r²SCAN+rVV10 run on Ag2Cu3NiSn2 (Pmm2), neutral antisite Ni on the Cu sublattice (next to 4 Ag, 4 Cu and 4 Sn), 32-atom supercell, elemental reference states finished: defect formation energy = -0.12 eV
MS-B86bl run on Hf4SeS (Amm2) finished: density of states within about 0.4 eV of the Fermi level = 0.437 states/eV per atom
r2SCAN run on CoNi2Cu2Al5 (P4mm), (110) face, 6.1 Å thick (remark: doubtful) finished: density of states within about 0.2 eV of the Fermi level = 0.373 states/eV per atom
r2SCAN run on LaMn2GeSi (I4mm), Mo substitutional on Mn, 1 out of 10 finished: density of states within about 0.4 eV of the Fermi level = 0.566 states/eV per atom, spin polarisation near the Fermi level = -27.22 %, net spin moment of the cell = 33.26 μB, largest spin moment on one atom = 3.874 μB
HSE06 run on Ga2AlNP2 (I-4m2) finished: calculated smallest direct gap = 1.450 eV
r2SCAN run on NiBiTe (P3m1), In substitutional on Bi, 1 out of 9 finished: lattice constant a = 3.926 Å, lattice constant c = 5.423 Å, mean distance from the doped site to its 3 nearest neighbours = 2.705 Å, change in volume per atom = -0.634 %
OFR2 run on Cu3Au-type PtNi3 finished: density of states within about 0.4 eV of the Fermi level = 1.377 states/eV per atom, largest spin moment on one atom = 0.735 μB
BEEF-vdW run on FeCo4Ni3B4 (Amm2), Mn substitutional on Co (next to 4 B, 2 Co and 9 Ni), 1 out of 12 (remark: doubtful) finished: density of states within about 0.4 eV of the Fermi level = 0.844 states/eV per atom, spin polarisation near the Fermi level = -24.85 %, net spin moment of the cell = 17.51 μB, largest spin moment on one atom = 2.720 μB
PBEsol run on BaCa3Zr2Ti2O12 (R3m) finished: mean electron mass = 1.05 m_e
MACE-MPA-0 (machine-learned potential) run on Pb4HgSe5 (C2/m) finished: energy of formation = -0.46 eV/atom
r2SCAN run on TiCo2Si, (110)-oriented slab, approx. thickness 8 Å, Rh instead of the outermost Co finished: spin polarisation near the Fermi level = 2.64 %
r²SCAN+rVV10 run on PdBi2MnO6 (R3), Fe substituting for Mn, 1 in 4 (remark: not the ground state) finished: largest spin moment on one atom = 3.856 μB
r²SCAN+rVV10 run on Sr2Pt3AgSn4 (P-4m2) finished: density of states within about 0.4 eV of the Fermi level = 0.425 states/eV per atom
PBEsol run on Pb3O4 (Pbam), Pt substituting for Pb (site 2 of 2), 1 in 12 finished: calculated widest gap near the Fermi level = 0.591 eV, calculated gap between filled and empty levels = 0.591 eV; vs expt.: undoped Pb3O4 (red lead, P42/mbc): band gap = 2.14 eV
MACE-MPA-0 (machine-learned potential) run on PtCo3 (Fmmm) finished: bulk modulus = 226 GPa
PBEsol run on Ba3Pt3Ga (P-1), La substitutional on Ba (next to 2 Ga and 6 Pt), 1 out of 12 finished: substitution energy = -0.52 eV